First-principles data

1. Ca-Mg-Cu compound CaMgCu (P-62m), (10-10)-oriented surface, slab thickness = 19.5 Å: SevenNet-l3i5 (machine-learned potential) surface energy 0.52 J/m2
2. Sc-Au-Ag-Ga compound Sc4Au2AgGa (R-3m), (11-20)-oriented surface, slab thickness = 4.7 Å: HSE06 (remark: doubtful: it includes the strain energy of another functional's geometry) surface energy 1.22 J/m2